formula, symmetry, system, method, K_0 [GPa]
Rh3YB2, "P6/mmm, no. 191", non-spin-polarized, r2SCAN, 225
Ga2BaTe2Se2, "Cccm, no. 66", -, r2SCAN+rVV10, 29
ZrTa2Se6, C2/m, -, r2SCAN+rVV10, 41
K3Au3Bi2, R-3m, -, r2SCAN+rVV10, 24
Al3BaSi, "I4mm, no. 107", -, r2SCAN, 58
V3CaO6, "C2, no. 5", -, r2SCAN+U, 163
Ni3Ti5, "R-3m, no. 166", -, r2SCAN+rVV10, 158
Ir2W, "Pnma, no. 62", -, r2SCAN, 370